B7FeTa3 [Cmcm] was studied in DFT-r2SCAN, where its shear modulus equals 216 GPa, its elastic modulus equals 526 GPa, its lateral contraction ratio ν equals 0.22, its crystal density equals 11.4 g/cm3, its bulk modulus B equals 314 GPa and its universal anisotropy index A^U equals 0.01.
LaNPtSi [P4/nmm] was studied in DFT-r2SCAN, where its shear modulus equals 62.9 GPa, its elastic modulus equals 166 GPa, its lateral contraction ratio ν equals 0.32, its crystal density equals 9.32 g/cm3, its bulk modulus B equals 150 GPa and its universal anisotropy index A^U equals 0.53.